First-principles data

- ordered Cs0.5Rb1.5CaH4 (Amm2): revM06 (remark: doubtful: it includes the strain energy of another functional's geometry) mixing energy relative to Cs2CaH4 and Rb2CaH4 in the I4/mmm structure 3.885 meV/atom
- CsRbCaH4 (Cmcm): r²SCAN+rVV10 (remark: doubtful: it includes the strain energy of another functional's geometry) mixing energy relative to Cs2CaH4 and Rb2CaH4 in the I4/mmm structure 3.812 meV/atom